PBEsol gives Sr2CaMgCl8 (No. 71) an electron band mass of 0.54 m0.